Simulation summary

r²SCAN+rVV10 gives the reaction Ga(C2H5)3(g) + NH2* → NH(Ga(C2H5)2)* + C2H6(g) (exchange with a surface group; the two bonds swap partners) at a surface Al atom on otherwise clean AlN(10-10) surface (H on an adjacent N, 1.23 nm² surface cell) (remark: not checked against measurements) an adsorption energy before reaction (negative if bound) of -2.19 eV, a reaction energy ΔE, separated reactants → separated products of -1.71 eV, an energy of the adsorbed products relative to the separated reactants, before desorption of -1.97 eV and a product desorption energy of 0.26 eV.

HSE06-D3(BJ)//r²SCAN+rVV10 predicts that the reaction GeH4(g) → GeH3* + H* (dissociative adsorption) at the two atoms of one dimer (bare Si and bare Si) on 3C-SiC(001)-2x1, H-covered except at the site (periodic surface cell, 1.52 nm²) (remark: not checked against measurements) has an adsorption energy before reaction (negative if bound) of -0.71 eV and an overall reaction energy, from the separated reactants to the product of -3.48 eV.

HSE06-D3(BJ)//r²SCAN+rVV10 predicts that the etch step COF2(g) → COF (on 2 Si) + F (on 1 Si) (COF2 breaking its C-F bond) on adsorbate-free Si(100)-p(2×2), buckled dimers (1.18 nm^2 surface supercell) (remark: not checked against measurements; the adsorbed state is a chemically bound adduct; the path starts from an adduct) has an adsorption energy before reaction (negative if bound) of -1.38 eV.

RPBE//r²SCAN+rVV10 predicts that the ligand transfer F* + Al(C2H5)3 → C2H5* + AlF(C2H5)2, which hands C2H5 to a top Al atom (originally bonded to 6 F) on α-AlF3(01-12) at its sixfold site (1.92 nm² cell) (remark: not checked against measurements) has an adsorption energy before reaction (negative if bound) of -0.06 eV, a ΔE from separated reactants to adsorbed products, prior to desorption of 0.56 eV and an overall reaction energy for the lowest-energy surface structure found, separated reactants to separated products of 0.03 eV.

r²SCAN+rVV10 predicts that the ligand transfer O* + COCl2 → O-COCl* + Cl*, which hands Cl to a top Si atom (originally bonded to 4 O) on a-SiO2 with free OH at 1.4 per nm² (1.45 nm^2 surface supercell) (remark: not checked against measurements; one patch of a glass that a learned potential made; the site is in a strained three-membered ring; the surface is metastable, as it has a lower form) has an adsorption energy before reaction (negative if bound) of -0.54 eV, a reaction energy ΔEr from the isolated reactants to the product of -1.49 eV and a best-site reaction energy, ΔEr, with the separated reactants as the zero of energy of -1.78 eV.

HSE06-D3(BJ)//r²SCAN+rVV10 predicts that the etch step Br2(g) → Br (on a further Br) + Br (on the site's neighbour Br and a further Br), with none of the surface's bonds parted (the first reaction of Br2 near the Ge-Ge back bond of (*Ge)3GeBr) on Ge(111), with one Br on each top Ge atom (1.25 nm² cell) (remark: not checked against measurements) has a reactant adsorption energy (negative if bound) of -0.25 eV and an energy of the product state with respect to the non-interacting reactants of 1.75 eV.

HSE06-D3(BJ)//r²SCAN+rVV10 with a ωB97M-V cluster correction predicts that the reaction N-H* + PO(OMe)3 → N-PO(OMe)2* + MeOH (first ligand exchange) on β-Si3N4(0001) with 6.0 NH2 and 6.0 NH per nm² (1.50 nm² cell) (remark: not checked against measurements) has a reactant adsorption energy (negative if bound) of -0.69 eV, an overall reaction energy ΔE (isolated reactants → isolated products) of -0.36 eV, a reaction energy ΔEr before product desorption, referenced to the separated reactants of -0.73 eV and a gaseous product desorption energy of 0.38 eV.

RPBE//r²SCAN+rVV10 gives the etch step *Ga + *AsH2 + HF(g) → *Ga-F + AsH3(g) (HF turning AsH2 into AsH3, with its F going to Ga; once the site has reacted with 2 HF) on pristine In0.5Ga0.5As(110) (supercell cross-section 1.46 nm²) (remark: not checked against measurements; the alloy is an ordered stand-in) a reactant adsorption energy (negative if bound) of -0.32 eV, an overall reaction energy (isolated reactants to isolated products) of 0.34 eV and a reaction energy before product desorption (relative to isolated reactants) of 0.16 eV.

rev-vdW-DF2//r²SCAN+rVV10 gives the etch step *Zn + *SH + HBr(g) → *Zn-Br + H2S(g) (HBr turning SH into H2S; once the site has reacted with 1 HBr) on bare ZnS(110) of the F4̄3m zinc-blende polymorph (1.22 nm^2 surface supercell) (remark: not checked against measurements) an adsorption energy before reaction (negative if bound) of -0.57 eV, an overall reaction energy, separated reactants to separated products of -0.22 eV, a ΔE from separated reactants to adsorbed products, prior to desorption of -1.13 eV and an E_des of the gaseous product of 0.91 eV.

r²SCAN+rVV10 gives the reaction OH* + AcOH → OAc* + H2O (surface group's replacement) on OH-terminated amorphous InGaZnO4 (6.9 OH nm⁻²) (slab area 1.16 nm² per cell) (remark: not checked against measurements; one patch of a glass that a learned potential made) a reactant adsorption energy (negative if bound) of -1.42 eV, an overall reaction energy ΔE (isolated reactants → isolated products) of -0.57 eV, an energy of the separated products relative to the separated reactants for the best site identified of -0.64 eV, a reaction energy ΔEr before product desorption, referenced to the separated reactants of -1.41 eV and a gaseous product desorption energy of 0.84 eV.

r²SCAN+rVV10 predicts that the reaction O-H* + WF6 → O-WF5* + HF (first ligand exchange) on hydroxylated bixbyite In2O3(111), OH_br density = 3.4 nm⁻² (br = bridging) (periodic surface cell, 1.78 nm²) (remark: not checked against measurements; other bonds change too) has an adsorption energy before reaction (negative if bound) of -2.30 eV, a reaction energy ΔE, separated reactants → separated products of -1.04 eV, an energy of the adsorbed products relative to the separated reactants, before desorption of -2.08 eV and a product desorption energy of 1.04 eV.

ωB97M-V//r²SCAN+rVV10 predicts that the ligand transfer F* + Ga(CH3)3 → CH3* + GaF(CH3)2, which hands CH3 to a top Zr atom (originally bonded to 6 F) on β-ZrF4 (100) facet (1.54 nm^2 surface supercell) (remark: not checked against measurements) has an adsorption energy before reaction (negative if bound) of -0.87 eV, an overall reaction energy, separated reactants to separated products of 1.03 eV, a ΔE from separated reactants to adsorbed products, prior to desorption of -0.98 eV and an E_des of the gaseous product of 2.01 eV.